crystal, symmetry, system, theory, remark, result
ordered In0.5Ga0.5Se0.5Te0.5, "P3m1, No. 156", "free-standing 2D crystal, 2-layer stack", DFT-LDA, doubtful, valence band maximum below the vacuum level 5.54 eV
Cs3Au2I, "P4/mmm, No. 123", "substitutional Zn on the Au site (ZnAu), dopant: Zn, 25%", HSE06 hybrid DFT, "doubtful: a missing or small moment may come from starting with too little spin, or none", calculated maximum gap around the Fermi energy 1.379 eV; net magnetic moment of the simulation cell (spin only) 0.000 μ_B; max. atomic spin moment ms 0.000 μ_B
YSc2N3, "P21/m, No. 11", "(100) face, 11.3 Å thick film", r2SCAN meta-GGA, -, valence band maximum below the vacuum level 3.10 eV
PtNiAgAl3, "P3m1, No. 156", "(11-20) face, 7.2 Å thick film", HSE06 hybrid DFT, doubtful: it includes the strain energy of another functional's geometry, specific surface energy 1.30 J/m^2
ordered PbSnS1.5Se0.5, "Pm, No. 6", "substitutional Ge on the Sn site (GeSn) (next to 4 S and 2 Se), 1 in every 8 substituted", r2SCAN meta-GGA, doubtful: it includes the strain energy of another functional's geometry, ΔE_sub 0.53 eV
CoNi14Cu, "Amm2, No. 38", "neutral antisite Cu on the Ni sublattice (CuNi) (site 6 of 7), cell size N_atoms = 48", GGA-PBEsol, -, average outward breathing displacement of the defect's nearest neighbours 0.012 Å; max. displacement of host atoms 0.013 Å
AuCuIn4, "P4/mmm, No. 123", "neutral Au monovacancy (VAu), cell size N_atoms = 24", r²SCAN+SOC, -, D(E) averaged from about 0.4 eV below to about 0.4 eV above EF 0.341 states/eV per atom
MgZn2WN4, I-42m, -, r2SCAN meta-GGA, -, heat of formation -0.63 eV per atom
La2Pd2Pb, P4/mbm, -, GAM, -, D(E) averaged from about 0.4 eV below to about 0.4 eV above EF 0.752 states/eV per atom
CoPt4Cu3, "P1, No. 1", -, r2SCAN meta-GGA, -, D(E) averaged from about 0.4 eV below to about 0.4 eV above EF 0.711 states/eV per atom; spin polarization near EF -23.65 %; max. atomic spin moment ms 2.148 μ_B
La2AuZnSi2, P-6m2, "neutral Au vacancy, 24-atom cell", r²SCAN+SOC, -, D(E) averaged from about 0.4 eV below to about 0.4 eV above EF 0.617 states/eV per atom
Sr2NiCu, "P63/mmc, No. 194", "(10-10) face, 10.8 Å thick film", PET-OMat-S (machine-learned potential), -, specific surface energy 0.64 J/m^2